Al5BNP3As2 (Pm) / HSE06 / calculated smallest valence-to-conduction band gap at the same k-point 0.641 eV
Al7P6Sb (Cm) / PBE0 / calculated smallest valence-to-conduction band gap at the same k-point 1.842 eV
P2O3 (Cmc21) / DD-PBE0 / calculated smallest valence-to-conduction band gap at the same k-point 6.831 eV
C2H6Mg (P21/c), on the lattice of C2H6Zn / DD-RSH-CAM / calculated smallest valence-to-conduction band gap at the same k-point 5.282 eV
Mg4Nb2S9 (P63/m) / GW (G0W0@r²SCAN) / calculated smallest valence-to-conduction band gap at the same k-point 2.741 eV
C9H11NO3 (P1), at 1 GPa / optB88-vdW (remark: doubtful: it relaxed to a cell whose proportions differ from the given one's by over 8%) / calculated smallest valence-to-conduction band gap at the same k-point 3.098 eV
RbAlSe2O8 (P-3m1), at 12 GPa / HSE06 / calculated smallest valence-to-conduction band gap at the same k-point 5.565 eV
C12O12Ru4S4 (I-43m) / rVV10 / calculated smallest valence-to-conduction band gap at the same k-point 2.415 eV